First-principles data

When BaPtS3 (space group P63/mmc) is calculated with r²SCAN, the per-atom electron population of the occupied Ba(5p) states is 6.0, the occupied Ba 5p band centre relative to the VBM is -12.85 eV, the per-atom electron population of the occupied Pt(5d) states is 8.2, the occupied Pt 5d band centre relative to the VBM is -3.89 eV, the per-atom electron population of the occupied S(3p) states is 4.8 and the occupied S 3p band centre relative to the VBM is -2.58 eV.
We ran r²SCAN on Ag8Sn3 (space group C2/m) and found that its per-atom electron population of the occupied Ag(4d) states is 9.8, its occupied Ag 4d band centre relative to E_F is -5.13 eV, its per-atom electron population of the occupied Sn(5s) states is 1.7, its occupied Sn 5s band centre relative to E_F is -7.40 eV, its per-atom electron population of the occupied Sn(5p) states is 3.1 and its occupied Sn 5p band centre relative to E_F is -3.39 eV.
We ran r2SCAN+rVV10 on C8H9BrF3NO (space group P1) and found that its per-atom electron population of the occupied C(2p) states is 2.6, its occupied C 2p band centre relative to the VBM is -4.83 eV, its per-atom electron population of the occupied H(1s) states is 0.7, its occupied H 1s band centre relative to the VBM is -4.94 eV, its per-atom electron population of the occupied O(2p) states is 4.7 and its occupied O 2p band centre relative to the VBM is -3.16 eV.
When AgAu7Ga2Sb2 (space group I4/mmm) is calculated with r²SCAN, the per-atom electron population of the occupied Ga(4p) states is 2.0, the occupied Ga 4p band centre relative to E_F is -3.45 eV, the per-atom electron population of the occupied Sb(5s) states is 1.9, the occupied Sb 5s band centre relative to E_F is -9.20 eV, the per-atom electron population of the occupied Sb(5p) states is 3.3 and the occupied Sb 5p band centre relative to E_F is -3.37 eV.
We ran r²SCAN on La5Al2Sn2 (space group Cmce) and found that its per-atom electron population of the occupied Sn(5s) states is 1.4, its occupied Sn 5s band centre relative to E_F is -6.65 eV, its per-atom electron population of the occupied Sn(5p) states is 3.0 and its occupied Sn 5p band centre relative to E_F is -1.25 eV.
When Ni2AgIn2 (space group P4/mbm) is calculated with r²SCAN, the per-atom electron population of the occupied Ni(3d) states is 9.0, the occupied Ni 3d band centre relative to E_F is -1.57 eV, the per-atom electron population of the occupied Ag(4d) states is 9.8, the occupied Ag 4d band centre relative to E_F is -4.95 eV, the per-atom electron population of the occupied In(5s) states is 1.2 and the occupied In 5s band centre relative to E_F is -6.20 eV.
We ran r2SCAN+rVV10 on C18H16AuCl2N2P (space group P-1) and found that its per-atom electron population of the occupied C(2p) states is 2.9, its occupied C 2p band centre relative to the VBM is -5.33 eV, its per-atom electron population of the occupied P(3p) states is 2.7, its occupied P 3p band centre relative to the VBM is -4.92 eV, its per-atom electron population of the occupied Cl(3p) states is 5.3 and its occupied Cl 3p band centre relative to the VBM is -2.97 eV.
When SnTe (space group Pnma) is calculated with r2SCAN+rVV10, the per-atom electron population of the occupied Sn(5s) states is 1.8, the occupied Sn 5s band centre relative to the VBM is -6.24 eV, the per-atom electron population of the occupied Sn(5p) states is 2.0, the per-atom electron population of the occupied Te(5s) states is 1.8, the occupied Te 5s band centre relative to the VBM is -11.27 eV and the per-atom electron population of the occupied Te(5p) states is 4.3.
When GaSn (space group Pmmn) is calculated with r²SCAN, the per-atom electron population of the occupied Ga(4s) states is 1.3, the occupied Ga 4s band centre relative to E_F is -5.50 eV, the per-atom electron population of the occupied Ga(4p) states is 1.9, the occupied Ga 4p band centre relative to E_F is -4.33 eV, the per-atom electron population of the occupied Sn(5s) states is 1.6 and the occupied Sn 5s band centre relative to E_F is -6.25 eV.
We ran r²SCAN on SrLa3Zn4 (space group P4/mmm) and found that its per-atom electron population of the occupied La(5d) states is 2.8, its occupied La 5d band centre relative to E_F is -1.59 eV, its per-atom electron population of the occupied La(4f) states is 0.2, its occupied La 4f band centre relative to E_F is -0.88 eV, its per-atom electron population of the occupied Zn(3d) states is 10 and its occupied Zn 3d band centre relative to E_F is -7.21 eV.
We ran r²SCAN on RaAl2Sb2O7 (space group R32) and found that its per-atom electron population of the occupied O(2p) states is 5.2 and its occupied O 2p band centre relative to the VBM is -2.42 eV.
We ran r²SCAN on CaMg4Pd15 (space group P4/mmm) and found that its per-atom electron population of the occupied Pd(4d) states is 9.5 and its occupied Pd 4d band centre relative to E_F is -2.51 eV.
We ran r²SCAN on NaCaPt2P2 (space group Pmc21) and found that its per-atom electron population of the occupied Pt(5d) states is 9.0, its occupied Pt 5d band centre relative to E_F is -3.62 eV, its per-atom electron population of the occupied P(3p) states is 4.0 and its occupied P 3p band centre relative to E_F is -3.40 eV.
We ran r²SCAN on YMnGa4 (space group Cmcm) and found that its per-atom electron population of the occupied Y(4d) states is 2.2, its occupied Y 4d band centre relative to E_F is -2.68 eV, its per-atom electron population of the occupied Mn(3d) states is 5.7, its occupied Mn 3d band centre relative to E_F is -2.85 eV, its per-atom electron population of the occupied Ga(4s) states is 1.1 and its occupied Ga 4s band centre relative to E_F is -6.43 eV.
We ran r2SCAN+U on Li4Y3VO8 (space group C2) and found that its per-atom electron population of the occupied Y(4d) states is 1.3, its occupied Y 4d band centre relative to the VBM is -4.15 eV, its per-atom electron population of the occupied V(3d) states is 3.1, its occupied V 3d band centre relative to the VBM is -2.13 eV, its per-atom electron population of the occupied O(2p) states is 5.1 and its occupied O 2p band centre relative to the VBM is -3.53 eV.
When Sr2MnRh4Ge3 (space group P-4m2) is calculated with r²SCAN, the per-atom electron population of the occupied Mn(3d) states is 5.5, the occupied Mn 3d band centre relative to E_F is -3.06 eV, the per-atom electron population of the occupied Rh(4d) states is 8.5, the occupied Rh 4d band centre relative to E_F is -2.69 eV, the per-atom electron population of the occupied Ge(4s) states is 1.5 and the occupied Ge 4s band centre relative to E_F is -9.18 eV.